{"formula": "CaIr2SiGe", "sg": "I4mm", "case": "neutral Ca vacancy, 25-atom cell", "xc": "PBEsol", "density of states within about 0.4 eV of the Fermi level [states/eV per atom]": 0.350}
{"formula": "Ta-Ni-Al compound TaNi6Al", "sg": "P4/mmm, #123", "xc": "r2SCAN", "lattice constant a [Å]": 3.597, "lattice constant c [Å]": 7.092, "density [g/cm³]": 10.13, "mean distance to the nearest neighbour [Å]": 2.513, "mean distance from Ni to its 12 nearest neighbours [Å]": 2.532}
{"formula": "MnNb2S4Se2", "sg": "P3m1, #156", "case": "zirconium substitutional on niobium (site 2 of 2), 1 in every 8 substituted", "xc": "r2SCAN+rVV10", "remark": "not the ground state", "density of states within about 0.4 eV of the Fermi level [states/eV per atom]": 0.366, "spin polarisation near the Fermi level [%]": 8.41, "net spin moment of the cell [μB]": 17.65, "largest spin moment on one atom [μB]": 3.412}
{"formula": "chromium ruthenium silicide CrRu5Si4", "sg": "P4/mmm, #123", "xc": "PBEsol+DMFT", "remark": "not the ground state", "largest lasting moment of a d shell in the paramagnet [μB]": 1.968, "largest instantaneous moment of a d shell [μB]": 2.760, "mass enhancement of the quasiparticles": 2.745}